At the PET-OMat-S (machine-learned potential) level, HfFeCo4 (space group F-43m) (remark: without LO-TO splitting) shows a highest-frequency Γ mode without LO–TO splitting of 347 cm⁻¹.
At the r²SCAN level, Al1 Ca1 Ge1 (space group No. 187) (remark: without LO-TO splitting) shows a highest-frequency Γ mode without LO–TO splitting of 381 cm⁻¹.